Crystal & Space group & System & Functional & Highest spin magnetic moment among all atomic sites [Bohr magnetons] \\
\hline
cubic RuFeBa2O6 & Fm-3m & - & hybrid DFT (HSE06) & 4.159 \\
rhombohedral DyKO2 & R-3m & - & hybrid DFT (HSE06) & 4.878 \\
orthorhombic Sn2NiCdN4 & P222_1 & superlattice with 2/2 periodicity & hybrid DFT (HSE06) & 1.677 \\